With r2SCAN, we obtain for Ni substituting for Hf in Hf2Si (I4/mcm) (25% Ni) a unit-cell edge length a of 6.260 Å, a unit-cell parameter c of 5.150 Å, an average distance from the impurity site to the 15 nearest atoms of 3.062 Å and an atomic volume change ΔΩ/Ω$_{0}$ of -9.312 %.
With r2SCAN, we obtain for the Ta-Pd-Au compound TaPd$_{2}$Au$_{6}$ (C2/m) a unit-cell edge length a of 12.55 Å, a b of 3.948 Å, a unit-cell parameter c of 6.486 Å, a calculated density of 17.21 g/cm^3, a mean distance to the closest neighbouring atom of 2.806 Å and an interaxial angle β in the conventional cell of 108.9 °.
With r2SCAN, we obtain for a Nb-on-Sn substitution ($\mathrm{Nb_{Sn}}$) in strontium tin oxide Sr$_{2}$SnO$_{4}$ (Cmce) (1 out of 4) a unit-cell edge length a of 5.721 Å, a b of 12.50 Å, a unit-cell parameter c of 5.832 Å, an average distance from the impurity site to the 6 nearest atoms of 2.052 Å and an atomic volume change ΔΩ/Ω$_{0}$ of 0.235 %.
Calculations on the Ti-Ag compound TiAg$_{2}$ (P6/mmm) with r2SCAN yield a unit-cell edge length a of 4.657 Å, a unit-cell parameter c of 2.705 Å, a calculated density of 8.617 g/cm^3, a mean distance to the closest neighbouring atom of 2.694 Å and a smallest interatomic separation of 2.688 Å.